First-principles data

1. monoclinic K3Cu2RhF9 (space group C2/m, no. 12): r2SCAN+U magnetic moment on the copper atom 0.46 μB, magnetic moment on the rhodium atom -0.09 μB
2. orthorhombic TiV6Mo5 (space group Cmmm, no. 65): r2SCAN magnetic moment on the titanium atom 0.38 μB
3. tetragonal Ni14AlP (space group P4/mmm, no. 123): r2SCAN magnetic moment on the aluminum atom -0.04 μB
4. tetragonal RbAmSe4 (space group P4/nbm, no. 125): r2SCAN+rVV10 magnetic moment on the americium atom 6.12 μB, magnetic moment on the selenium atom -0.06 μB
5. cubic FrMn2F6 (space group Fd-3m, no. 227): r2SCAN+U magnetic moment on the manganese atom 3.87 μB
6. rhombohedral ZrTi2Fe9 (space group R-3m, no. 166): r2SCAN magnetic moment on the zirconium atom -0.56 μB, magnetic moment on the titanium atom -1.17 μB
7. InCr2S4 (space group Fd-3m): r2SCAN magnetic moment on the indium atom 0.05 μB, magnetic moment on the chromium atom 3.09 μB, magnetic moment on the sulfur atom -0.06 μB
8. monoclinic K2BaNpSe4 (space group P2/m, no. 10): r2SCAN+rVV10 magnetic moment on the neptunium atom 3.07 μB
9. monoclinic NaCeNiSe3 (space group P2_1/m, no. 11): r2SCAN+rVV10 magnetic moment on the cerium atom 0.72 μB, magnetic moment on the nickel atom 1.12 μB
10. Tl3WBr8 (space group Cmc21): r2SCAN+U+rVV10 magnetic moment on the tungsten atom 1.28 μB
11. monoclinic TlCuScF6 (space group C2, no. 5): r2SCAN+U magnetic moment on the copper atom 0.81 μB
12. tetragonal Mg30ZnVO32 (space group P4/mmm, no. 123): r2SCAN+U magnetic moment on the vanadium atom 2.22 μB
13. monoclinic K3Sr2AmO6 (space group C2/m, no. 12): r2SCAN magnetic moment on the americium atom 4.08 μB
14. cubic ZrSi64 (space group P-43m, no. 215): r2SCAN magnetic moment on the zirconium atom 0.47 μB
15. trigonal MgNiCoF6 (space group P-31c, no. 163): r2SCAN+U magnetic moment on the nickel atom -1.77 μB, magnetic moment on the cobalt atom 2.64 μB
16. NH4At2 (space group P42/nmc): r2SCAN+rVV10 magnetic moment on the astatine atom 0.06 μB
17. rhombohedral RbK2PuI6 (space group R3, no. 146): r2SCAN+U magnetic moment on the plutonium atom 4.93 μB
18. tetragonal MnNi6Ir (space group P4/mmm, no. 123): r2SCAN magnetic moment on the manganese atom 3.71 μB, magnetic moment on the iridium atom 1.04 μB
19. orthorhombic MnRhO4 (space group Cmmm, no. 65): r2SCAN+U magnetic moment on the manganese atom 2.62 μB, magnetic moment on the rhodium atom -0.41 μB
20. monoclinic CeHg2In3Br6 (space group C2/m, no. 12): r2SCAN+U magnetic moment on the cerium atom 1.01 μB
21. Y3CoSn (space group P21/m): r2SCAN magnetic moment on the cobalt atom 1.41 μB, magnetic moment on the tin atom -0.07 μB
22. tetragonal BaCoZnGa2 (space group P4/mmm, no. 123): r2SCAN magnetic moment on the barium atom 0.08 μB, magnetic moment on the cobalt atom 0.70 μB
23. trigonal SrAcOsO6 (space group P-31c, no. 163): r2SCAN magnetic moment on the osmium atom 0.46 μB
24. TiTa2Fe8Al (space group P3m1): r2SCAN magnetic moment on the titanium atom -0.84 μB, magnetic moment on the aluminum atom -0.10 μB
25. TlAgMnBr5 (space group C2/c): r2SCAN+U+rVV10 magnetic moment on the silver atom -0.16 μB, magnetic moment on the manganese atom 4.31 μB
26. monoclinic Li3NiCo2O6 (space group C2/m, no. 12): r2SCAN+U magnetic moment on the nickel atom 1.01 μB
27. monoclinic AgScCr2O7 (space group C2, no. 5): r2SCAN+U magnetic moment on the silver atom -0.05 μB, magnetic moment on the chromium atom 0.84 μB
28. orthorhombic NiRhPt14 (space group Amm2, no. 38): r2SCAN magnetic moment on the nickel atom 1.20 μB, magnetic moment on the rhodium atom 1.02 μB
29. rhombohedral Cr3N2 (space group R-3c, no. 167): r2SCAN magnetic moment on the nitrogen atom -0.08 μB
30. BaMnCuAs2 (space group I-4m2): r2SCAN magnetic moment on the barium atom 0.04 μB, magnetic moment on the manganese atom 3.83 μB, magnetic moment on the arsenic atom -0.09 μB
31. hexagonal Gd(BF4)3 (space group P6_3/m, no. 176): r2SCAN magnetic moment on the gadolinium atom 6.89 μB
32. orthorhombic HfTaMn (space group Imma, no. 74): r2SCAN magnetic moment on the hafnium atom -0.39 μB, magnetic moment on the tantalum atom -0.42 μB, magnetic moment on the manganese atom 2.09 μB